Computed values

| Formula | Space group | Case | Theory | Remark | χ (semilocal DFT) [eV] | Ionisation potential from a semi-local functional [eV] | experiment |
|---|---|---|---|---|---|---|---|
| Ga2O3 (gallium oxide) | Cc | (010) facet | r²SCAN+rVV10 | - | 6.00 | 8.70 | Ga2O3 (C2/m): electron affinity = 4 eV (approximate) |
| Ba3Si2As4 | C2/c | (001) surface | r²SCAN+rVV10 | - | 2.93 | 3.92 | - |
| KNbSBr4(100) slab | C2 | - | r²SCAN+rVV10 | - | 5.32 | 7.13 | - |
| AlGeTe3(0001) slab | P-31m | - | r²SCAN+rVV10 | - | 4.17 | 5.53 | - |
| Ga2TeSe2 | I41md | (110) surface | r²SCAN+rVV10 | - | 3.62 | 5.64 | - |
| Zn2Si2AsP3(11-1) slab | C2 | - | r²SCAN+rVV10 | about 0.5 eV less on a face of like energy | 4.09 | 5.51 | - |
| CdAu2GeSe2S2(201) slab | C2 | - | r²SCAN+rVV10 | from the mean of two faces 0.4 eV apart | 4.31 | 6.27 | - |
| ZrSi2O6 | C2/c | (110) surface | DFT-r2SCAN | about 1.4 eV more on a face of like energy | 1.84 | 7.42 | - |
| orthorhombic zinc tin nitride(010) slab | Pna21 | - | r²SCAN+rVV10 | - | 5.20 | 5.71 | - |
| Cd2Sb3Br | C2/c | (110) surface | r²SCAN+rVV10 | - | 3.92 | 4.99 | - |
| Li2ZrI6 | R-3 | (0001) surface | r²SCAN+rVV10 | - | 4.39 | 6.29 | - |
| Ba3CrO6(110) slab | Cmc21 | - | DFT-r2SCAN | - | 2.80 | 3.74 | - |